DFT results

[HSE06+D3(BJ)] C28H22O2S4 (P21/c), at 2 GPa: computed minimum vertical band gap = 1.865 eV
[MACE-MPA-0 (machine-learned potential)] N4 Ti3 Y1 (P63/mmc): enthalpy of formation = -1.68 eV per atom
[r2SCAN meta-GGA] Co3 Ni4 Ru1 Si4 (P-1), -1% biaxial strain in the (100) plane: length of lattice vector a = 6.303 Å, cell length b = 6.222 Å, unit cell dimension c = 7.792 Å, crystal density = 8.026 g/cm³, mean nearest-neighbour distance = 2.279 Å, smallest first-neighbour distance of silicon = 2.240 Å
[WC] O4 Si1 Sr2 (I4/mmm): enthalpy of formation = -2.91 eV per atom [expt.: O4 Si1 Sr2 (phase not stated): formation enthalpy -2304.5 kJ/mol (298 K)]
[MACE-MPA-0 (machine-learned potential)] Sr2PbH8 (C2/m): lowest zone-center optical phonon frequency (negative if imaginary) = -88.24 1/cm
[r2SCANh] In2S3 (R-3c), -0.75% uniaxial strain along [0001]: computed minimum vertical band gap = 1.895 eV [expt.: unstrained In2S3 (β, I41/amd): smallest direct gap 2.03 eV (300 K, optical)]
[PET-OMat-S (machine-learned potential)] La1 Mn1 P2 V1 (I-4m2): elastic modulus C44 = 46.93 GPa, Poisson's ratio (Hill) = 0.287, polycrystalline longitudinal sound velocity = 4.868 km/s, polycrystalline transverse sound velocity = 2.658 km/s, Debye temperature derived from elastic moduli = 340.0 K
[PBEsol+DMFT] Fe1 Ge1 Li2 Se4 (Pmn21): maximum dynamically screened moment of a d shell in the paramagnetic state = 3.770 μ_B, max. d-shell μ_inst = 3.819 μ_B
[HSE06 hybrid DFT] Ti5Mo4 (P-3m1), +2.4% biaxial strain in the (10-10) plane: density of electronic states g(E) within roughly 0.2 eV on either side of the Fermi level = 0.818 states/eV per atom, E_strain = 12.34 meV/atom, average in-plane stress (tensile positive) = 4.141 GPa
[r2SCAN-L] BaIrF6 (R-3m), +3% uniaxial strain along [11-20]: net magnetization = 0.12 Bohr magnetons per atom
[OFR2] Al3 As2 In1 P2 (P3m1), -1.5% uniaxial strain along [11-20]: direction-averaged hole mass mh (harmonic mean) = 0.341 m₀, E_strain = 1.854 meV/atom, longitudinal stress in uniaxial tension (+) or compression (−) = -1.666 GPa
[r2SCAN meta-GGA] Ag2Ta2Se5S (Cm), +2% uniaxial strain along [010], other dimensions held (remark: doubtful: the gap is so narrow that the bands may be crossed or inverted): computed minimum vertical band gap = 0.339 eV